HSE06 (partly with r2SCAN force constants) + T-matrix and Boltzmann transport run on wurtzite AlN in No. 186, Ti-for-Al substitution, neutral, 1 unpaired electron, 1e20 defects/cm³ (remark: the same calculation in r2SCAN missed its lab check; leaves out scattering by the defect's spin or reorientation) finished: average rate of phonon scattering by defects at 2 THz = 0.56 ns⁻¹, average rate of phonon scattering by defects at 3 THz = 4.2 ns⁻¹, average rate of phonon scattering by defects at 4 THz = 38 ns⁻¹, average rate of phonon scattering by defects at 6 THz = 160 ns⁻¹, average rate of phonon scattering by defects at 8 THz = 79 ns⁻¹, average rate of phonon scattering by defects at 12 THz = 50 ns⁻¹